Crystal; Space group; Case; Functional; Remark; Result
ordered Sr₄.₅Ca₀.₅Si₃; C2/m; -; HSE12s; -; density of states within about 0.4 eV of the Fermi level 0.411 states/eV per atom
Co7Pd4Ni5; Pmm2; -; SCAN+rVV10; -; "density of states within about 0.4 eV of the Fermi level 0.953 states/eV per atom; spin polarisation near the Fermi level -71.48 %; largest spin moment on one atom 2.077 μB"
WPt2; Immm; -; LDA; -; density of states within about 0.4 eV of the Fermi level 0.509 states/eV per atom
CsCl-type CaPd; Pm3̄m; Hᵢ⁰ center, calculated in a cell of 32 atoms; HSE06; -; density of states within about 0.4 eV of the Fermi level 0.308 states/eV per atom
Pt₂Cu₃Al₄ intermetallic; P2/m; V_Cu⁰ center (next to 5 Al, 2 Cu and 3 Pt), calculated in a cell of 36 atoms; r2SCAN+SOC; -; density of states within about 0.4 eV of the Fermi level 0.348 states/eV per atom
Sr₅Ga₂Bi intermetallic; I4/mcm; Sn_Ga center (site 2 of 2), x_Sn = 12.5%; MGGAC; -; density of states within about 0.4 eV of the Fermi level 0.715 states/eV per atom
spinel Mg₂VO₄; -; -; PBEsol; -; "density of states within about 0.4 eV of the Fermi level 0.369 states/eV per atom; spin polarisation near the Fermi level 99.85 %; largest spin moment on one atom 0.956 μB"
inverse Heusler Fe₂CoGe; -; Si_Ge center, 1 out of 8; PBEsol; -; "density of states within about 0.4 eV of the Fermi level 0.625 states/eV per atom; spin polarisation near the Fermi level 0.08 %; net spin moment of the cell 39.84 μB; largest spin moment on one atom 2.701 μB"
lanthanum titanium antimonide LaTiSb₂; P4/nmm; V_Ti⁰ center, calculated in a cell of 32 atoms; r2SCAN+SOC; -; density of states within about 0.4 eV of the Fermi level 0.714 states/eV per atom
Nb2MoRu; Fm-3m; neutral Ru vacancy, 32-atom cell; OFR2; -; density of states within about 0.4 eV of the Fermi level 0.482 states/eV per atom
Cu2GeTe3; Cm; Be substituting for Ge, 1 in 5; PBEsol; -; density of states within about 0.4 eV of the Fermi level 0.294 states/eV per atom
hafnium titanium palladium antimonide Hf₂Ti₄PdSb; Pm; -; r2SCAN; -; "density of states within about 0.4 eV of the Fermi level 1.017 states/eV per atom; shear modulus (Hill average) 61.37 GPa; Young's modulus (Hill average) 158.9 GPa; energy of mixing from Ti6PdSb and Hf6PdSb in the Pm-3 structure 20.35 meV/atom; Poisson's ratio (Hill average) 0.295; longitudinal speed of sound in a polycrystal 4.865 km/s"
magnesium rhodium boride Mg₂Rh₅B₄; Fmmm; N_B center, x_N = 8.33%; HSE06; -; density of states within about 0.4 eV of the Fermi level 0.128 states/eV per atom
L12 MnNi₃; -; Li_Mn center, 1 out of 8; PBEsol; -; "density of states within about 0.4 eV of the Fermi level 1.193 states/eV per atom; spin polarisation near the Fermi level 14.78 %; net spin moment of the cell 31.93 μB; largest spin moment on one atom 3.018 μB"
ordered Ta₂Nb₂Hf₀.₅Ti₀.₅C₅; P2/m; -; r2SCAN; -; "density of states within about 0.4 eV of the Fermi level 0.290 states/eV per atom; energy of mixing from Ta2Nb2TiC5 and Ta2Nb2HfC5 in the R-3m structure 3.095 meV/atom"
Sr2Pd3; C2/c; Ca substituting for Sr, 1 in 12; rev-vdW-DF2; -; density of states within about 0.4 eV of the Fermi level 0.344 states/eV per atom
YZrPSe; R3m; Seᵢ⁰ center, calculated in a cell of 28 atoms; BLYP; -; density of states within about 0.4 eV of the Fermi level 0.368 states/eV per atom
tantalum selenide TaSe₃; P2₁/m; Sr_Ta center (site 1 of 2), 1 out of 12; r2SCAN+rVV10; -; density of states within about 0.4 eV of the Fermi level 0.150 states/eV per atom
Pt7Cu; Fm-3m; Hf substituting for Cu, 1 in 4; HISS; doubtful; density of states within about 0.4 eV of the Fermi level 0.745 states/eV per atom
zirconium telluride Zr₅Te₄; I4/m; Lu_Zr center (7-fold site), 1 out of 15; r2SCAN+SOC; -; density of states within about 0.4 eV of the Fermi level 0.653 states/eV per atom
MnGa2; P4/mmm; Mo substituting for Mn, 25% Mo; PBEsol; -; "density of states within about 0.4 eV of the Fermi level 0.428 states/eV per atom; spin polarisation near the Fermi level -13.42 %; net spin moment of the cell 3.447 μB; largest spin moment on one atom 1.957 μB"
RhCu₆Ag₂ intermetallic; Imm2; -; HSE06; -; "density of states within about 0.4 eV of the Fermi level 0.283 states/eV per atom; energy of mixing from RhCu8 and RhAg8 in the I4/mmm structure 52.77 meV/atom"
ordered SrAg₂In₁.₅Al₀.₅; P4̄m2; -; r2SCAN+SOC; -; density of states within about 0.4 eV of the Fermi level 0.474 states/eV per atom
A15 Nb₃Sn; Pm3̄n; -; mBEEF; -; density of states within about 0.4 eV of the Fermi level 1.121 states/eV per atom